Computed values

According to a collision-limit estimate on ωB97M(2)//PBE0-D3(BJ), the gas-phase reaction ZnH(OEt) → Zn(OEt) + H (remark: not checked against measurements) has a log10 of an upper bound on the high-pressure rate constant in s⁻¹ (200 °C) of -21.1, a log10 of an upper bound on the high-pressure rate constant in s⁻¹ (300 °C) of -14.5 and a log10 of an upper bound on the high-pressure rate constant in s⁻¹ (400 °C) of -9.9.
At the r²SCAN level, a Ga atom (neighbours O at 1.87, 1.90, 1.92, 2.01 and 2.02 Å; nearest metal Ga at 2.88 Å; 5.08 Å from the defect) at an O vacancy (charge +1; the missing O was bonded to 1 In, 2 Ga and 1 Zn; nearest metals Ga at 1.8 Å, In at 2.4 Å, Ga at 2.4 Å, Zn at 2.4 Å and Ga at 3.5 Å) in amorphous InGaZnO_x (In/Ga/Zn molar ratio 1/2/1) (remark: a learned potential made the glass; this form is never the stable one in HSE06) shows a net s spin on the atom (in its PAW sphere) of 0.003 electrons, a net p spin on the atom (in its PAW sphere) of 0.002 electrons and a net d spin on the atom (in its PAW sphere) of 0.001 electrons.
According to optB88-vdW//rev-vdW-DF2, the reaction SiH2OC(CH3)(CHC(CH3)(O))* → acac* + SiH2* on Ni/Si-terminated NiSi(010) (axes b < a < c) (acac: acetylacetonate) (remark: the same calculation in rev-vdW-DF2 missed its lab check) has an activation barrier from the adsorbed reactant of 0.12 eV.
According to TASK, interstitial O near the interface of Si4O5N2 on Si(001) (0.9 Å into the Si from interface 2, bonded to 2 Si at charge 0) (remark: one site in one model; shallow levels aren't counted) has a stable charge across the gap of Si of 0.00 e.
According to ωB97M-V//ωB97X-D3(BJ), gaseous CBr2I⁻ (anion of: dibromoiodomethyl radical) has a ground-state spin multiplicity of 1.
According to r2SCAN on PBEsol geometries, randomly distributed C interstitials in NiAl (nickel monoaluminide) (space group Pm3̄m) (defect-to-lattice-site ratio 11.8:100, DFT site search used to set the initial position) (remark: the interstitials may not be on their most stable site; many interstitials left their starting site; the lattice partly rebuilt itself on relaxing; a cell changed shape, which a film might not allow; not fully relaxed) has a density of states at the Fermi level of 0.35 states/(eV atom).
At the ωB97M-V//ωB97X-D3(BJ) level, the gas-phase dissociation LaCl3(NCMe) → LaCl2(NCMe) + Cl (NCMe: acetonitrile) (remark: not checked against measurements) shows a bond dissociation energy at 0 K of 5.13 eV.
At the CCSD(T)//ωB97X-D3(BJ) level, dissociative ionization of gas-phase IrH(PF₃) by electron impact to give Ir(PF₃)⁺ + H + 2e⁻ (remark: not checked against measurements; includes a large, rough spin-orbit shift) shows a thermochemical threshold energy at 0 K of 11.23 eV.
According to LDA, Hf₀.₅Zr₀.₅O₂:La (Pca2₁, 6.25% cation-site substitution, 1.56% of O sites vacant for charge balance) ((111) thin film under -3% epitaxial strain, equal biaxial, one Hf₁₅Zr₁₅La₂O₆₃ SQS supercell, single-domain, Cartesian 1 along the longest lattice vector of the polar cell, 3 along +P with fluorite as the zero of polarization) (remark: not checked against measurements) has an elastic constant C11 of 415 GPa, an elastic constant C22 of 388 GPa, an elastic constant C33 of 386 GPa, an elastic constant C23 of 140 GPa, an elastic constant C13 of 166 GPa and an elastic constant C12 of 187 GPa.
At the transition-state theory on optB88-vdW//r2SCAN+rVV10 level, the reaction Mo(CO)5* + H2 → Mo(CO)5(H2) (which leaves the surface) on amorphous WO3 with 4.1 OH per nm² (a model of tungsten's native oxide), carrying the product of Mo(CO)6 → Mo(CO)5* + CO (1.46 nm² cell, gas at 10 Pa) (remark: not checked against measurements; one patch of a glass that a learned potential made; the precursor's own reaction is doubtful) shows a log10 of the net rate per site in s⁻¹, ignoring competing reactions (150 °C) of -2.4, a log10 of the net rate per site in s⁻¹, ignoring competing reactions (250 °C) of -1.2, a log10 of the net rate per site in s⁻¹, ignoring competing reactions (350 °C) of -0.4 and a log10 of the net rate per site in s⁻¹, ignoring competing reactions (450 °C) of 0.2.
According to HSE06 on r2SCAN+rVV10 geometries, the AbA BcB AbA polytype of 3-layer MoSe₂ (registry given bottom first, anions in caps) (remark: not checked against measurements) has a share of the conduction band minimum on layer 2 from the bottom of 43 % and a share of the conduction band minimum on layer 3 from the bottom of 28 %.
According to r2SCAN-D4//PBE0-D3(BJ), the gas-phase reaction Al(NHMe)3 → Al(NHMe)2 + NHMe (remark: not checked against measurements) has a bond dissociation enthalpy at 298 K of 380.2 kJ/mol.
At the PBEsol + defect scattering theory level, a Li vacancy in Al₃Li (space group Pm3̄m) (remark: not checked against measurements) shows a residual resistivity in the dilute limit of 0.288 μΩ cm per at.%.
According to optB88-vdW//rev-vdW-DF2, the surface reaction Al(CH₂CHCH₂)Cl_ads → Al(CH₂CHCH₂)_ads + Cl_ads on IrAl(110), Al/Ir termination (remark: the same calculation in rev-vdW-DF2 missed its lab check; the top lies below the separated reactants or products) has an activation barrier from the adsorbed reactant of 0.79 eV.
At the PBE0-D3(BJ)/SMD//B3LYP-D4 level, the aqueous cleavage of the Si-Si bond of SiH3-SiH3 (a cluster model of silicon) by F⁻ (plus 3 explicit H2O, etchant conc. 1 M, proceeding associatively) (remark: this method missed its lab check; no saddle was found, so a constrained structure stands in for it; in ωB97M-V/SMD it lies below a neighboring minimum, so is no barrier from that side) shows a Gibbs energy of the second transition state relative to the separated reactants (Si-Si breaks, 25 °C) of 90.0 kJ/mol.
At the r2SCAN+rVV10 level, gallium-doped wurtzite AlN (33.3% of cation sites) (0 GPa, Al₃₂Ga₁₆N₄₈ quasirandom supercell, single configuration, one polar domain) (remark: not checked against measurements) shows an elastic constant C11 of 392 GPa, an elastic constant C12 of 139 GPa, an elastic constant C13 of 103 GPa, an elastic constant C33 of 400 GPa and an elastic constant C44 of 112 GPa.